{"formula": "CaCoAuSiGe", "sg": "Imm2", "case": "3 + 3 superlattice", "xc": "DFT (r2SCAN)", "remark": "doubtful", "V/N [Å³/atom]": 17.7}
{"formula": "TaIr3", "sg": "P63/mmc, hexagonal", "xc": "DFT (LDA)", "electronic density of states near the Fermi level (within about 0.4 eV) [states/eV per atom]": 0.419}
{"formula": "A15 V3Sn", "xc": "DFT (r2SCAN)", "electronic density of states near the Fermi level (within about 0.4 eV) [states/eV per atom]": 1.275}
{"formula": "BaTiS3", "sg": "Pm-3m", "xc": "TM", "remark": "doubtful: it includes the strain energy of another functional's geometry", "formation energy from the elements [eV per atom]": -1.80}
{"formula": "TaPd", "sg": "P4/nmm, tetragonal", "xc": "hybrid DFT (HSE06)", "V/N [Å³/atom]": 16.3}
{"formula": "LaAuCuGaSn", "sg": "Pma2, orthorhombic", "case": "superlattice with 2/2 periodicity", "xc": "DFT (PBEsol)", "ρ_calc [g/cm^3]": 9.508, "mean NN distance [Å]": 2.657, "cell length a [Å]": 6.320, "lattice parameter b [Å]": 10.24, "c-axis length [Å]": 6.345, "mean Ga–neighbor distance (4 nearest neighbors) [Å]": 2.511}
{"formula": "Ba2H2O2BrCl", "sg": "P3m1, trigonal", "case": "superlattice with 2/2 periodicity", "xc": "hybrid DFT (HSE06)", "mh* (harmonic average over directions) [m_e]": 2.181}
{"formula": "Mn10FeCo", "sg": "Cmmm, orthorhombic", "case": "superlattice with 2/2 periodicity", "xc": "DFT (PBEsol)", "remark": "doubtful", "ρ_calc [g/cm^3]": 8.691, "mean NN distance [Å]": 2.433, "cell length a [Å]": 3.486, "lattice parameter b [Å]": 10.60, "c-axis length [Å]": 13.74, "mean Co–neighbor distance (12 nearest neighbors) [Å]": 2.444}
{"formula": "Ba2PtCuBiSb", "sg": "P-6m2, hexagonal", "case": "superlattice with 1/1 periodicity", "xc": "MGGAC", "electronic density of states near the Fermi level (within about 0.4 eV) [states/eV per atom]": 0.303}
{"formula": "Fe3CoAl2In2", "sg": "P4mm", "case": "2 + 2 superlattice", "xc": "WC", "electronic density of states near the Fermi level (within about 0.4 eV) [states/eV per atom]": 0.990, "spin polarisation in the vicinity of the Fermi level [%]": -50.91, "maximum local spin moment [Bohr magnetons]": 2.274}
{"formula": "LiCu3", "sg": "I4/mmm, tetragonal", "xc": "hybrid DFT (HSE06)", "theoretical energy band gap [eV]": 0.00}
{"formula": "Sb3TeS", "sg": "P2/m", "case": "1 + 1 superlattice", "xc": "DFT (r2SCAN)", "mean Te–neighbor distance (6 nearest neighbors) [Å]": 3.223, "mean S–neighbor distance (6 nearest neighbors) [Å]": 3.213}